crystal	functional	remark	zero-frequency dielectric constant
glassy (ZrO₂)₀.₄₈₃(Ta₂O₅)₀.₁₉₃(Nb₂O₅)₀.₁₈₆(GeO₂)₀.₁₃₈	r²SCAN	a learned potential made the glass	18.570
glassy Si₀.₇₅Al₀.₁₆B₀.₀₉O₀.₆₆₂N₀.₈₀₉	r²SCAN	a learned potential made the glass	6.812
glassy (La₂O₃)₀.₄₅₇(Al₂O₃)₀.₂₆₇(TiO₂)₀.₂₇₆	r²SCAN	a learned potential made the glass	20.335
glassy Ge₃₀As₃₅Se₃₅ (at.%)	r²SCAN	a learned potential made the glass	15.269
glassy Si₀.₆₄Al₀.₂₉B₀.₀₇O₀.₅₇₆N₀.₈₂₉	r²SCAN	a learned potential made the glass	7.603
glassy (La₂O₃)₀.₄₀₈(HfO₂)₀.₅₉₂	r²SCAN	a learned potential made the glass	22.268
glassy Si₅Te₄₉Se₄₆ (at.%)	r2SCAN+rVV10	a learned potential made the glass	25.9
amorphous Si59Mg27B14 oxynitride with 54% N	r²SCAN	a learned potential made the glass	7.730
glassy (Ta₂O₅)₀.₃₇₉(SiO₂)₀.₆₂₁	r²SCAN	a learned potential made the glass	9.313
glassy Ge₁₄Sb₄₃Te₁₇Se₂₆ (at.%)	r²SCAN	a learned potential made the glass	30.231
amorphous Al25Pb16Si7Te52 oxide	r²SCAN	a learned potential made the glass	15.502
glassy Al₀.₇₈Si₀.₂₂O₁.₄₄₇N₀.₁₀₉	r²SCAN	a learned potential made the glass	7.858
glassy (Ta₂O₅)₀.₃₈₉(PbO)₀.₄₀₃(TiO₂)₀.₁₁₁(GeO₂)₀.₀₉₇	r²SCAN	a learned potential made the glass	20.352
glassy (GeO₂)₀.₇₃₅(SiO₂)₀.₁₈₄(Al₂O₃)₀.₀₈₁	r²SCAN	a learned potential made the glass	5.464